DFT results

[RPBE ΔSCF on r2SCAN+rVV10 geometries] Mo(110), with half a layer of O in threefold hollows (2×1), N atom (bonded to 2 C and Hf, and to Mo of the surface; one of 2 alike) of intact adsorbed HfCp(NMe2)3, coverage 0.89 per nm² (remark: not checked against measurements; at best metastable, as a reacted form is lower): core-level N 1s binding-energy shift (relative to N bonded to 2 C and Hf in gaseous HfCp(NMe2)3, a mean over 3 such atoms, after adding the adsorbate-free surface's work function) = 0.24 eV
[PBEsol ΔSCF on r2SCAN geometries] monoclinic ZrO2 (P21/c), Hf on Zr's site next to Nb on Zr's site, charge +1, atom: Nb with 7 O at 1.92 to 2.28 Å, part of the defect (remark: such values missed their lab check, which had only other elements): ΔEB(Nb 3d) relative to Nb_Zr (q = +1) = -0.01 eV
[LDA on r2SCAN+rVV10 geometries] slab model of the orthorhombic Pca21 Hf0.5Zr0.5O2 (100) surface (free-standing, 6 cation layers), polar axis c, Hf and Zr in alternate planes, 1×2 cell, bare, doped with 1 Zn for Hf and 1 O vacancy per 51 Å² cell, dopants in the middle layers (remark: not checked against measurements; the doped film is only metastable; includes a rearrangement of a face): dissolution energy of wurtzite ZnO in the host, releasing monoclinic HfO2 = 1.493 eV per Zn
[r2SCAN on HSE06 geometries] cubic yttrium oxide, point defect Sc_Y, charge +1, spin 1/2, on the Y site with 6 O at a mean 2.28 Å, about C1 symmetry, nucleus: Y with 6 O at 2.16 to 2.64 Å, 2.64 Å from the atom with the most spin: atomic spin population (Voronoi partitioning) = -0.003 electrons
[PBEsol on r2SCAN geometries] Ti2AlC (P63/mmc), vacancy-mediated Na diffusion, on Al's site, paired with a vacancy of Al (remark: not checked against measurements; a structure wasn't relaxed in its final electronic state): Eb(solute–vacancy), with Eb > 0 for attraction = 0.11 eV
[RPBE on rescaled r2SCAN geometries] NiSi (Pnma), free-standing 3 nm thick (010) film, 18 atomic layers, with 3.5 H atoms/nm² adsorbed in an ordered layer on the top face (remark: this method missed its lab check on elements' work functions): WF (avg. of top and bottom faces) = 4.63 eV
[r2SCAN + T-matrix and Boltzmann transport] zinc-blende InP (F-43m), Sr on In's site, charge -1, no free-carrier scattering, 1e20 defects/cm³ (remark: this method missed its lab check on dopants that give free carriers; the defect's scattering is probably a little low): decrease in the lattice contribution to the thermal conductivity at room temperature = 67 %, Δ(1/κ) at room temperature = 32 m K/kW
[r2SCAN+rVV10] (0001)-oriented SiO2 in the α-quartz phase with an uncovered, siloxane-bridged surface, reaction N2H4 → NHNH2* + H* (dissociative adsorption), 1.44 nm² cell: zero-point vibrational energy (ZPVE) correction to the adsorption energy prior to reaction = 0.10 eV
[optB86b-vdW] bilayer of GaSe-type Ga2SSe (S-Ga-Ga-Se from the bottom) on SnS2 in AbC CaaC stacking, sites lettered from the bottom, anions in capitals, strained to a common lattice (remark: not checked against measurements; sensitive to the choice of valence shells): energy relative to AbC AbbA stacking = 77.48 meV per unit cell, vertical separation between the closest atomic planes of neighboring layers = 3.706 Å
[rev-vdW-DF2] AlCl3 adsorbed on Al-terminated γ-TiAl(110) precovered with 8.8 CH3 per nm², 1.37 nm² cell (remark: the surface itself rearranges; the layer rearranges into a lower form than its reference; the layer has a lower arrangement that the search missed; the search may have missed a lower arrangement of the layer; may include a further rebuilding of the surface; the layer is metastable): net Bader charge of the adsorbate = -1.12 e, ΔΦ (after minus before adsorption) = 0.44 eV, maximum harmonic vibrational wavenumber of the adsorbate = 431 cm⁻¹
[r2SCAN on HSE06 geometries] monoclinic hafnium oxide, nearest-neighbor W_Hf–v_O pair, charge 0, spin 1, on the O site with 4 Hf at a mean 2.20 Å, about C1 symmetry, nucleus: W with 6 O at 2.06 to 2.19 Å, part of the defect and with the most spin (remark: transition-metal guests' couplings missed their lab check; the orbital term is left out, and may be large; the isotropic part lacks core polarization; in a test radical the isotropic part was over 25% off the all-electron value): ¹⁸³W anisotropic HFCC (A∥ − A_iso)/2 = 7.22 MHz
[transition-state theory on r2SCAN+rVV10] amorphous Ta2O5, reaction Ta-O + H2S → Ta-SH + H-O of one molecule with one Ta-O bond, at one 1.94 Å bond picked for a low product, with the attacked Ta bonded to 6 O, and the leaving O to 2 Ta at an angle of 133° to the bond (remark: not checked against measurements; a learned potential made the glass; other bonds change too; includes the molecule's move from another atom, where it may react more easily; the attacked bond doesn't fully break; a higher saddle may lie on the way; no tunnelling or back reaction): log10 of the pre-exponential factor in s⁻¹ at 25 °C, including the zero-point contribution = 13.7, log10 of the pre-exponential factor in s⁻¹ at 400 °C, including the zero-point contribution = 13.3, log10 of the pre-exponential factor in s⁻¹ at 900 °C, including the zero-point contribution = 13.2